a N3≡Ga• dangling bond near the SiO2/Al0.25Ga0.75N polar-face interfaces (0.6 Å into the Al0.25Ga0.75N from interface 1, the metal face, (0001), of Al0.25Ga0.75N against SiO2, total charge 0, reaction: Ga• + HCl → Ga-Cl + H) was studied in HISS (remark: one path at one site in one model; the released atom ends up bonded, not free; an end point may not be fully relaxed; may include a change elsewhere in the stack; more than one step, with one saddle converged; not checked against measurements), where its reverse barrier equals 1.06 eV.

Within ωB97M-V//ωB97X-D3(BJ), the unimolecular decomposition of SiCl2(OH2)(g) to SiCl(OH2)(g) and Cl(g) (remark: not checked against measurements) is found to have a bond dissociation energy at 0 K of 4.57 eV.

Within hybrid DFT (HSE06), substitutional hydrogen on an oxygen site, H_O, in amorphous indium gallium zinc oxide (In:Ga:Zn = 1:1:4) (remark: a learned potential made the glass; not checked against measurements; in r2SCAN it would probably ionise first at some sites) is found to have a standard deviation over sites of the lowest single-hop barrier (charge +1, from H on metal to a hydroxyl) of 0.19 eV and a standard deviation over sites of the lowest single-hop barrier (charge +1, H moves among the metals) of 0.66 eV.

An N atom (bonded to 1 H at 1.02 Å and 3 Ga at 1.90 to 1.94 Å; 1.0 Å into the GaN from the interface) in a stack of Si3N4/GaN(1-100) stack was studied in HSE06 ΔSCF (remark: atoms' shifts narrowly missed their lab check; one small model of the interface), where its core-level N 1s binding-energy shift (relative to the mean line inside the GaN) equals 0.54 eV.

A Cl atom (bonded to Ga of the surface) of reacted SiH2Cl2 (split into ClH2Si (on O and Zn) and Cl (on Ga)) on pristine surface of amorphous InGaZnO4 (adsorbate coverage of 0.86 per nm²) was studied in r2SCAN ΔSCF on r2SCAN+rVV10 geometries (remark: not checked against measurements; one small patch, and a learned potential made the glass; other products may be lower), where its core-level Cl 2p3/2 binding-energy shift (relative to Cl bonded to Si in gaseous SiH2Cl2) equals -1.72 eV, its initial-state part of the Cl 2p3/2 shift (relative to Cl bonded to Si in gaseous SiH2Cl2) equals -0.19 eV and its final-state (screening) part of the Cl 2p3/2 shift (relative to Cl bonded to Si in gaseous SiH2Cl2) equals -1.53 eV.

Within scalar-relativistic r2SCAN, a two-atom system of uncharged Ni and Au in free space (lowest electronic state found, positive when Au carries the partial positive charge) is found to have a dipole moment (1.4 Å apart) of 0.00 D, a dipole moment (1.5 Å apart) of -0.52 D, a dipole moment (1.6 Å apart) of -0.71 D, a dipole moment (1.8 Å apart) of -1.09 D, a dipole moment (2 Å apart) of -1.42 D and a dipole moment (2.2 Å apart) of -1.63 D.

Within PBEsol on rescaled r2SCAN geometries (VASP), substitutional Bi on the Au site at the (111) intrinsic stacking fault in gold (Au) (No. 225) (remark: not checked against measurements) is found to have a segregation energy (on the site nearest the fault plane, negative if bound) of -0.150 eV.

the gas-phase proton-transfer reaction IrH(CO)4 + HCl → IrCl(CO)4 + H2 was studied in ωB97X-D3(BJ), where its Ir-H distance (reacting bond in the first reactant) equals 1.62 Å, its Ir-H Mayer bond order (reacting bond in the first reactant) equals 0.76, its Hirshfeld charge on the Ir in the first reactant equals -0.02 e, its H-Cl distance (reacting bond in the second reactant) equals 1.28 Å and its H-Cl Mayer bond order (reacting bond in the second reactant) equals 0.99.

the unimolecular gas-phase decomposition of Si(CF3)4 to Si(CF3)3 + CF3 was studied in ωB97M-V//ωB97X-D3(BJ) (remark: not checked against measurements), where its bond dissociation energy at 0 K equals 3.65 eV.

Within hybrid DFT (HSE06), missing O atom with F added, near the boundary of amorphous Al2O3 on amorphous InGaZnO4 (5.1 Å from interface 1 on the amorphous Al2O3 side) (remark: one site in one model; not checked against measurements) is found to have a binding energy (positive if bound) relative to a free F atom (charge +1 before and after) of 7.12 eV.

Within PBE0-D3(BJ)//ωB97X-D3(BJ), the gas-phase reaction Al(CH3)3 + cyclo[OSiH2OSiH2OSiH2] → Al(OSiH2OSiH2OSiH2CH3)(CH3)2 (second reactant: a molecular model of a siloxane ring of three Si; surface modeled: silica) (remark: not checked against measurements; the new group bends back onto the metal, which a surface may not allow) is found to have a reaction enthalpy at 298 K of -124.8 kJ/mol.

an antiparallel bilayer of BN with its upper layer shifted 5/6 of the cell's long diagonal from Ab Ac stacking (sites lettered from the bottom, anions in capitals, Ab Ba is at 1/3) was studied in r2SCAN+rVV10 (remark: not checked against measurements), where its energy relative to Ab Ba stacking equals 14.41 meV per unit cell and its interlayer spacing between the facing atomic planes equals 3.434 Å.

Within HSE06 on r2SCAN geometries, an O atom (neighbours Ga at 1.86 Å (which has 4 O), Ga at 1.91 Å (3 O), Ga at 1.92 Å (4 O); 3.04 Å from the defect) at an O vacancy (charge +1; the missing O was bonded to 1 Ga and 3 Zn; nearest metals Ga at 1.8 Å, Zn at 2.1 Å, Zn at 2.7 Å, Ga at 2.8 Å and Zn at 3.1 Å) in amorphous Ga-Zn-O with Ga:Zn = 1:1 (remark: a learned potential made the glass; this form is never the stable one in HSE06) is found to have a net s spin on the atom (in its PAW sphere) of 0.008 electrons and a net p spin on the atom (in its PAW sphere) of 0.037 electrons.

The reaction [C4H9O3P]H* + Ru(EtCp)2 → [C4H9O3P]Ru(EtCp)* + EtCpH (Ru(EtCp)2 = bis(ethylcyclopentadienyl)ruthenium) at a full inhibitor layer of butylphosphonic acid (bound by BuPO3H2 + OH* → PC4H10O3* + H2O; 4.7 per nm²), less one molecule per cell, on a-Ta2O5 (4.7 OH/nm²) (A = 1.27 nm² per cell) was studied in optB88-vdW//r2SCAN+rVV10 (remark: not checked against measurements; one patch of a glass that a learned potential made; the reference layer relaxed to a lower form; the separated products may be too high; the slab has a lower form), where its reaction energy (from the separated reactants to the separated products) equals 1.64 eV.

transfer of one I atom from adsorbed cyclo[C(CH2CH3)(SiI2)CHCHCHCH] to the surface, giving cyclo[C(CH2CH3)(SiI)CHCHCHCH]*, on the silicon-terminated (111) facet of CoSi2 was studied in harmonic transition-state theory on RPBE//rev-vdW-DF2 (remark: the saddle has no imaginary mode on a rigid slab), where its log10 of the forward rate constant in s⁻¹ (200 °C) equals 12.1, its log10 of the forward rate constant in s⁻¹ (300 °C) equals 12.1, its log10 of the forward rate constant in s⁻¹ (400 °C) equals 12.2 and its log10 of the backward rate constant in s⁻¹ (300 °C, per site at unit coverages) equals 8.1.

An O atom (bonded to 3 Ga at 1.81 to 1.94 Å; 1.7 Å into the β-Ga2O3 from the interface) in a stack of a-SiO2/(-201) β-Ga2O3 heterostructure was studied in hybrid DFT (HSE06) (remark: one small model of the interface), where its intrinsic-atomic-orbital (IAO) charge of O (ground state) equals -0.79 e.

Within r2SCAN+rVV10, the polar Pca2₁ phase of HfO2 with 3.12 cat.% Ba and compensating vacancies on 1.56% of O sites ((001) film, +2% biaxial strain, one Hf31BaO63 SQS) (remark: not checked against measurements) is found to have a mean static permittivity (at fixed strain) of 23.9, a static permittivity normal to the film (at fixed strain) of 24.6, a mean optical permittivity of 4.69, a static permittivity along the long axis a (at fixed strain) of 20.8, a static permittivity along b (at fixed strain) of 26.3 and a static permittivity along the polar axis c (at fixed strain) of 24.6.

the vapor-phase conversion of Rh(CH2CHCH2)(CO) into Rh(CH2CHCH2)(C2H5)I(CO) via CH3CH2I oxidative addition was studied in transition-state theory with Eckart tunneling on ωB97M-V//ωB97X-D3(BJ) (remark: this method missed its lab check on rates; overstated, as the saddle lies below the reactants; may be far slower at low pressure; backside and radical paths weren't searched), where its log10 of the reaction probability per collision (100 °C, high-pressure limit) equals -2.6, its log10 of the reaction probability per collision (200 °C, high-pressure limit) equals -3.4, its log10 of the reaction probability per collision (300 °C, high-pressure limit) equals -3.9 and its log10 of the reaction probability per collision (400 °C, high-pressure limit) equals -4.2.

Within ωB97M-V/SMD//B3LYP-D4, the third transition state in the aqueous cleavage of the Si-O bond of Si(OH)2F-OH by HF (3 further explicit waters, etchant at 1 mol/L, associative path; at this point: Si-O breaks) is found to have a Si-O Wiberg bond order (bond to the leaving group) of 0.20, an intrinsic atomic orbital charge on the central Si of 2.01 e and an intrinsic atomic orbital charge on the leaving O of -0.77 e.

Within rev-vdW-DF2//r2SCAN+rVV10, the reaction C3H9Si* + H2O → C3H10OSi + H* at a full inhibitor layer of (dimethylamino)trimethylsilane (bound by SiMe3(NMe2) + H* → SiC3H9* + C2H7N; 2.8 per nm²) on a-SiO2 (4.1 OH/nm²) (A = 1.45 nm² per cell) (remark: r2SCAN+rVV10 missed its lab check on layers' densities and losses; one patch of a glass that a learned potential made; the slab has a lower form) is found to have an activation barrier (from the adsorbed state) of 1.63 eV, a transition-state energy (relative to the separated reactants) of 1.15 eV, a reaction energy (from the separated reactants to the adsorbed products) of -0.17 eV, a reaction energy (from the separated reactants to the separated products) of 0.29 eV and a desorption energy of the gaseous product of 0.46 eV.

Within one-shot HSE06 on r2SCAN+rVV10 orbitals and geometries, an unsupported (101) nanosheet comprising 8 cationic layers of orthorhombic Pbcn-ZrO2 (planes indexed using lattice constants 5.0, 5.6, 5.2 Å, after adsorption of 3 H2O on each face of the 41 Å² cell) (remark: not checked against measurements) is found to have an energy of the crystal that it was cut from relative to the bulk monoclinic (P21/c) phase of 108.6 meV per cation.

The reaction FC6H4NH2 → C6H5FN* + H* (by C-H scission) on clean (111) facet of Cu (A = 0.88 nm² per cell) was studied in rev-vdW-DF2//r2SCAN+rVV10 (remark: not checked against measurements), where its reaction energy (from the separated reactants to the adsorbed products) equals -0.07 eV.

An O atom (bonded to 4 Hf at 2.18 to 2.25 Å; 4.1 Å into the amorphous HfO2 from the electrode's outer plane) in a stack of a-HfO2 with W(110) top and bottom electrodes was studied in PBEsol ΔSCF on r2SCAN geometries (remark: atoms' shifts narrowly missed their lab check; one small model of the interface; the stack has a lower, rebuilt form; the shift's zero is unsure by a few tenths of an eV), where its core-level O 1s binding-energy shift (relative to the mean line 3 to 5.5 Å from the metal in the amorphous HfO2) equals 0.18 eV, its initial-state part of the O 1s shift (relative to the mean line 3 to 5.5 Å from the metal in the amorphous HfO2) equals 0.02 eV and its final-state (screening) part of the O 1s shift (relative to the mean line 3 to 5.5 Å from the metal in the amorphous HfO2) equals 0.16 eV.

Interstitial C (C_i) in zinc-blende ZnSe was studied in DD-RSH-CAM (remark: a lower state may be missing; this method missed its lab check), where its transition level above valence band (0/-1) equals 2.36 eV, its transition level below conduction band (0/-1) equals 0.72 eV, its transition level above valence band (-1/-2) equals 2.75 eV and its transition level below conduction band (-1/-2) equals 0.33 eV.

the surface reaction cyclo[C(CH2CH3)(SiI3)CHCHCHCH](ads) → cyclo[C(CH2CH3)(SiI2)CHCHCHCH](ads) + I(ads) on NiSi(111) with mixed Ni/Si termination was studied in harmonic transition-state theory on RPBE//rev-vdW-DF2 (remark: the barrier may be too low, as DFT didn't follow the whole path), where its log10 of the forward rate constant in s⁻¹ (200 °C) equals 6.5, its log10 of the forward rate constant in s⁻¹ (300 °C) equals 7.8, its log10 of the forward rate constant in s⁻¹ (400 °C) equals 8.7, its log10 of the backward rate constant in s⁻¹ (300 °C, per site at unit coverages) equals -3.9 and its log10 of the reaction probability per collision from the gas (300 °C) equals -12.4.

Within scalar-relativistic r2SCAN, a two-atom system of uncharged Sn and W in free space (lowest electronic state found, positive when W carries the partial positive charge) is found to have a dipole moment (0.4 Å apart) of 0.57 D, a dipole moment (0.45 Å apart) of 2.80 D, a dipole moment (0.5 Å apart) of 1.40 D, a dipole moment (0.6 Å apart) of 4.97 D, a dipole moment (0.7 Å apart) of 5.16 D and a dipole moment (0.8 Å apart) of 5.14 D.

Within B2GP-PLYP-D3(BJ)//ωB97X-D3(BJ), the gas-phase dissociative ionization e⁻ + Cu(acac)(NCMe) → Cu(NCMe)⁺ + acac + 2 e⁻ (NCMe: acetonitrile, acac: acetylacetonato) (remark: not checked against measurements) is found to have a thermochemical threshold energy at 0 K of 9.86 eV.

Within RPBE//rev-vdW-DF2, the reaction cyclo[CH(Si)CHCHCHCH]* → (Cp)* + Si* on Co/Si-terminated CoSi(100) is found to have an activation barrier from the adsorbed reactant of 0.21 eV.

Within r2SCAN-D4//ωB97X-D3(BJ), the gas-phase dissociation IrCp(C2H4)(CO) → IrCp(CO) + C2H4 (remark: not checked against measurements; a ground state's spin is unsure) is found to have a bond dissociation energy at 0 K of 2.63 eV.

Within ωB97M(2)//PBE0-D3(BJ), the gas-phase reaction TaCl5 + H2 → TaHCl4 + HCl (remark: not checked against measurements) is found to have a reaction enthalpy at 298 K of 109.1 kJ/mol.

the third activated complex formed as water breaks the Si–N bond of Si(NH2)3-NHSiH3 (a cluster mimicking silicon nitride) with the help of HF in an aqueous medium (3 further explicit waters, etchant at 1 mol/L, associative path; at this point: H transfer) was studied in B3LYP-D4/C-PCM, where its Si-N distance (bond to the leaving group) equals 1.828 Å and its magnitude of the imaginary frequency equals 900 cm-1.

Cl⁺ elimination from SiCl2(OH)⁺ in vacuum to yield SiCl(OH) was studied in ωB97M-V//ωB97X-D3(BJ) (remark: not checked against measurements), where its dissociation energy at 0 K equals 8.16 eV.